Task: estimate the PBE result for Mg$_{2}$Zn$_{4}$S$_{5}$Se (space group #156).
Answer: calculated band gap 1.8 eV

Q: What does GW (G₀W₀@PBE) give for KAuS (space group #63)?
A: The calculated band gap is 3.2 eV.

Q: What does PBE give for B1 ZrC (at 20 GPa)?
A: The calculated band gap is 0.0 eV.

Q: What does HSE06@PBE give for Cd$_{3}$SeTe$_{2}$ (space group #44) (+1.5% biaxial strain in the (010) plane)?
A: The calculated band gap is 1.1 eV.

Task: estimate the HSE06@PBE result for SnSiO$_{4}$ (space group #216).
Answer: calculated band gap 4.9 eV

Q: What does GW (G₀W₀@PBE) give for W$_{2}$SeTe$_{3}$ (space group #156) (at 6 GPa)?
A: The calculated band gap is 0.6 eV.

Q: What does r2SCAN give for WMoO$_{6}$ (space group #99) (-2.4% biaxial strain in the (001) plane)?
A: The calculated band gap is 0.5 eV.

Q: What does WC give for rock-salt YN (remark: doubtful: the gap is so narrow that the bands may be crossed or inverted)?
A: The calculated band gap is 0.1 eV.
When YN (Fm-3m) is measured, the band gap is 1.5 eV.

Task: estimate the r2SCAN result for MgZnO$_{2}$ (space group #115) (-0.8% biaxial strain in the (110) plane).
Answer: calculated band gap 2.5 eV
As measured, Mg0.5Zn0.5O (alloy) has a band gap of 4.5 eV (film).

Task: estimate the HSE06 result for KLaHf$_{2}$O$_{6}$ (space group #123).
Answer: calculated band gap 4.9 eV

Task: estimate the rSCAN result for In2AlAs3 (space group P3m1).
Answer: calculated band gap 0.5 eV

Task: estimate the r2SCAN result for Y$_{2}$O$_{2}$Te (space group #139) (+2% biaxial strain in the (001) plane).
Answer: calculated band gap 1.4 eV

Q: What does PBEsol give for Sr$_{2}$HfSnO$_{6}$ (space group #123)?
A: The calculated band gap is 2.3 eV.

Task: estimate the PBE0@PBE result for K$_{2}$SeBr$_{6}$ (space group #225).
Answer: calculated band gap 3.1 eV

Task: estimate the rev-vdW-DF2 result for PdCuSnBi (space group P3m1).
Answer: calculated band gap 0.0 eV

Task: estimate the r2SCAN+D3(BJ) result for HfS$_{2}$ (space group #186).
Answer: calculated band gap 1.5 eV
In experiments on HfS2 (phase not stated), the band gap is 2.0 eV (bulk).

Task: estimate the PBEsol result for PbGeCSi (space group #160) (at 16 GPa).
Answer: calculated band gap 0.0 eV

Q: What does GW (G₀W₀@PBE) give for InP (+2.4% shear strain between [110] and [001])?
A: The calculated band gap is 0.9 eV.
In experiments on unstrained InP (zincblende, F-43m), the band gap is 1.42 eV (direct).

Q: What does HSE06 give for YScSi$_{2}$O$_{7}$ (space group #12)?
A: The calculated band gap is 6.5 eV.

Q: What does PBE give for Mn$_{2}$CoNiP$_{2}$ (space group #160) (at 6 GPa)?
A: The calculated band gap is 0.0 eV.

Task: estimate the PBE result for Ti$_{3}$Ge$_{3}$S$_{2}$O$_{2}$ (space group #5).
Answer: calculated band gap 0.0 eV

Task: estimate the mBJ result for HfZrO$_{4}$ (space group #123) (at 8 GPa).
Answer: calculated band gap 4.7 eV

Task: estimate the PBEsol result for SnPb3S4 (space group Cmmm) (at 4 GPa).
Answer: calculated band gap 0.0 eV

Task: estimate the HSE06@PBE result for α-B$_{6}$O (-1.6% uniaxial strain along [1-100]).
Answer: calculated band gap 2.9 eV